First-principles data

EAM (force field) run on Au2Ag3 intermetallic (space group Immm, No. 71), (001) facet, 7.2 Å thick finished: surface energy σ = 0.99 J/m²
DFT (LDA) run on BaCdAsF (space group P4/nmm), (100) surface, 10.9 Å film (remark: doubtful: it includes the strain energy of another functional's geometry) finished: surface energy σ = 0.77 J/m²
MS0 run on hafnium niobium carbide Hf3NbC4 (space group Cmmm, No. 65), silicon substitutional on carbon (next to 4 Hf and 2 Nb), 1 in every 16 substituted (remark: doubtful: it includes the strain energy of another functional's geometry) finished: energy of substitution = 3.29 eV
DFT-PBEsol run on Co3Si (space group Fm-3m), neutral Si vacancy, 32-atom cell finished: avg. 1NN radial relaxation around the defect (+ outward, − inward) = -0.009 Å, maximum host-atom displacement = 0.059 Å